First-principles data

According to HSE, Sr substituting for K in KNaC2 [Pnma] (1 in 8) (remark: doubtful: it includes the strain energy of another functional's geometry) has a ΔE_sub of 0.80 eV.
According to PET-OMat-S (machine-learned potential), Nb5VIrAu [Pmm2] has an aggregate shear-wave velocity VS of 2.635 km/s and a ΘD (elastic) of 341.1 K.
At the HSE06+D3(BJ) level, SbSeO [C2] shows a calculated min. direct gap of 1.803 eV and a hole conductivity effective mass (directional harmonic mean) of 0.628 mₑ.
At the HSE level, the (100) surface of YAu2Al2 [I4/mmm] (4.1 Å film) shows a DOS within ~0.2 eV of EF of 0.986 states/eV per atom.
At the GGA-PBEsol level, a neutral Va(Y) center (site 2 of 3) in Y5CN4 [R-3m] (30-atom cell, from the pure elements) shows a formation energy of 8.12 eV.
According to rMS-RPBEl, vanadium at a substitutional site in Si [Ia-3] (1 in 64) (remark: doubtful: it includes the strain energy of another functional's geometry) has a ΔE_sub of 1.50 eV.
At the PBEsol+SOC level, a Nb(Sb) center in CuSbS [Pnma] (1 in 8) (remark: doubtful: the moment doesn't fit the electron count, so bands are partly filled on this k-mesh) shows a total spin magnetic moment of the cell of 1.442 μ_B, a maximum site-projected spin moment of 0.961 μ_B and a maximum absolute site-resolved orbital moment m_orb of 0.052 μ_B.
According to GGA-PBEsol, Ag2TeI4 [I4/m] has a CBM effective mass of 0.54 mₑ.
According to GGA-PBEsol, a neutral Pb vacancy (site 2 of 3) in Pb5SnTe6 [P2/m] (24-atom cell, from the pure elements) has a formation energy of 1.82 eV.
At the HSE06+D3(BJ) level, a freestanding sheet of VSnPtSe6 [Cm] (2 layers) shows a maximum site-projected spin moment of 1.441 μ_B.
At the GGA-PBEsol level, the (1 1 0) face of pyrite-type MgTe2 (5.0 Å film) shows an ionization potential of 4.95 eV.
At the r²SCANh level, Ca3PClBr2 [P4/mmm] shows a cell volume per atom of 28.1 Å³/atom.
According to r²SCAN, a neutral Sn interstitial in BaPdSn [P213] (24-atom cell) has a DOS within ~0.4 eV of EF of 0.424 states/eV per atom.
At the HSE level, MgCu2TiS4 [I-4] (remark: doubtful) shows a CBM effective mass of 1.16 mₑ.
According to HSE, the (0 0 1) face of MnGaGe [I4/mmm] (5.7 Å film) (remark: doubtful) has a work function of 4.86 eV.
At the r²SCAN+SOC level, the (1 1 0) face of TiNb2 [I4/mmm] (11.5 Å film) shows a DOS within ~0.2 eV of EF of 1.550 states/eV per atom.
According to GGA-PBEsol, Ge substituting for Bi (site 1 of 2) in Ni2InBi [P-6m2] (1 in 9) has a DOS within ~0.4 eV of EF of 0.637 states/eV per atom.
At the r²SCAN level, the (100) surface of CaFeNiSi2 [I-4m2] (5.8 Å film) shows a surface energy σ of 1.56 J/m^2.
According to vdW-DF2, Ag substituting for Nb in LiNbO2 [P63/mmc] (1 in 8) (remark: doubtful: the moment doesn't fit the electron count, so bands are partly filled on this k-mesh) has a total spin magnetic moment of the cell of 0.994 μ_B and a maximum site-projected spin moment of 0.210 μ_B.
According to r²SCAN+rVV10, the (0 1 0) face of Ti3Ir2NiIn2Al [Amm2] (6.3 Å film) has a surface energy σ of 2.20 J/m^2.
According to GGA-PBEsol, La7BiSb2N2 [I4/mmm] has a single-crystal elastic constant C33 of 125.9 GPa, a single-crystal elastic constant C44 of 21.61 GPa and a Poisson's ratio (Hill) of 0.299.
At the MS2 level, a sheet of In2GaV3C3Ge3 (remark: doubtful) shows a work function of 4.03 eV.
According to HSE, Re substituting for Mn in MnAl12 [Im-3] (1 in 4) has a ΔE_sub of -2.71 eV.
According to r²SCAN+D3(BJ)-ATM+SOC, the (110) surface of Ta4NbMo5 [P4/mmm] (6.8 Å film) (remark: doubtful) has a DOS within ~0.2 eV of EF of 0.952 states/eV per atom.